DFT results

When Sc3N2 (R-3m) is calculated with r2SCAN, the (ρλ)_max (worst transport axis) is 32.5 ×10⁻¹⁶ Ω m². We ran r2SCAN+rVV10 on MgCd3Te4 (P-43m) and found that its Pugh ratio (K/G) is 3.12, its vl is 3.35 km/s, its transverse speed of sound is 1.59 km/s, its average speed of sound is 1.79 km/s, its characteristic Debye temperature Θ is 164 K and its κL,min is 0.34 W/(m·K).